Computed values

Crystal	Space group	Theory	Result	expt.
thallium bismuth oxide (TlBiO3)	Pm-3m	PET-OMat-S (machine-learned potential)	Hill shear modulus 50.33 GPa; Young's modulus (Voigt–Reuss–Hill average) 128.4 GPa; single-crystal elastic constant C11 191.5 GPa; single-crystal elastic constant C12 47.55 GPa; single-crystal elastic constant C44 39.47 GPa; polycrystalline Poisson's ratio ν (Hill average) 0.276	-
Mg6S3SeTe2	P3m1	PET-OMat-S (machine-learned potential)	Hill shear modulus 15.39 GPa; Young's modulus (Voigt–Reuss–Hill average) 41.32 GPa; single-crystal elastic constant C11 66.91 GPa; single-crystal elastic constant C12 37.06 GPa; single-crystal elastic constant C13 28.41 GPa; single-crystal elastic constant C33 71.74 GPa	-
ZrSSe	P3m1	PET-OMat-S+D3(BJ) (machine-learned potential)	Hill shear modulus 27.08 GPa; Young's modulus (Voigt–Reuss–Hill average) 66.41 GPa; single-crystal elastic constant C11 122.0 GPa; single-crystal elastic constant C12 29.66 GPa; single-crystal elastic constant C13 13.06 GPa; single-crystal elastic constant C33 48.86 GPa	-
ScNbMnCo	P4mm	PET-OMat-S (machine-learned potential)	Hill shear modulus 59.71 GPa; Young's modulus (Voigt–Reuss–Hill average) 157.3 GPa; single-crystal elastic constant C11 269.5 GPa; single-crystal elastic constant C12 100.0 GPa; single-crystal elastic constant C13 76.63 GPa; single-crystal elastic constant C33 248.2 GPa	-
intermetallic ScPd5	F-43m	PET-OMat-S (machine-learned potential)	Hill shear modulus 51.05 GPa; Young's modulus (Voigt–Reuss–Hill average) 136.6 GPa; single-crystal elastic constant C11 196.3 GPa; single-crystal elastic constant C12 112.7 GPa; single-crystal elastic constant C44 58.31 GPa	-
Hg5Se2Te3	Cm	Stillinger-Weber (force field)	Hill shear modulus 15.81 GPa; Young's modulus (Voigt–Reuss–Hill average) 42.53 GPa; polycrystalline Poisson's ratio ν (Hill average) 0.345; vL (polycrystal) 2.860 km/s; isotropic aggregate VS 1.391 km/s; θD from the mean sound velocity 147.6 K	-
2H-gold	-	MACE-MPA-0 (machine-learned potential)	Hill shear modulus 23.01 GPa; Young's modulus (Voigt–Reuss–Hill average) 65.35 GPa; structural energy difference ΔE relative to the fcc phase 6.75 meV per atom; polycrystalline Poisson's ratio ν (Hill average) 0.420; vL (polycrystal) 3.039 km/s; isotropic aggregate VS 1.128 km/s	Au (Fm-3m): Poisson's ratio 0.42 (hard drawn); Au (cubic, Fm-3m): transverse speed of sound 1.225 km/s (0 K); Au (fcc, Fm-3m): shear modulus 28 GPa (293 K), Young's modulus 81 GPa; Au (phase not stated): longitudinal speed of sound 3.24 km/s (plate (bulk) velocity)
SiSn	P-6m2	PBE	Hill shear modulus 36.47 GPa; Young's modulus (Voigt–Reuss–Hill average) 89.69 GPa; single-crystal elastic constant C11 111.5 GPa; single-crystal elastic constant C12 32.39 GPa; single-crystal elastic constant C13 20.20 GPa; single-crystal elastic constant C33 128.8 GPa	-
Zn2SeTe	R3m	PET-OMat-S+D3(BJ) (machine-learned potential)	Hill shear modulus 22.59 GPa; Young's modulus (Voigt–Reuss–Hill average) 59.41 GPa; single-crystal elastic constant C11 90.41 GPa; single-crystal elastic constant C12 36.76 GPa; single-crystal elastic constant C13 32.22 GPa; single-crystal elastic constant C33 97.62 GPa	-
ZnSiN2 (zinc silicon nitride)	P3m1	PET-OMAD-S (machine-learned potential)	Hill shear modulus 93.74 GPa; Young's modulus (Voigt–Reuss–Hill average) 240.1 GPa; single-crystal elastic constant C11 320.3 GPa; single-crystal elastic constant C12 123.5 GPa; single-crystal elastic constant C13 92.17 GPa; single-crystal elastic constant C33 386.9 GPa	-
zinc zirconium antimonide (ZnZrSb2)	R3m	PET-OMAD-S (machine-learned potential)	Hill shear modulus 2.51 GPa; Young's modulus (Voigt–Reuss–Hill average) 7.39 GPa; single-crystal elastic constant C11 47.94 GPa; single-crystal elastic constant C12 44.48 GPa; single-crystal elastic constant C13 36.75 GPa; single-crystal elastic constant C33 73.32 GPa	-
potassium bismuth tin oxide (KBiSn2O6)	Amm2	SevenNet-l3i5 (machine-learned potential)	Hill shear modulus 66.81 GPa; Young's modulus (Voigt–Reuss–Hill average) 167.8 GPa; polycrystalline Poisson's ratio ν (Hill average) 0.255; vL (polycrystal) 5.458 km/s; isotropic aggregate VS 3.128 km/s; θD from the mean sound velocity 427.8 K	-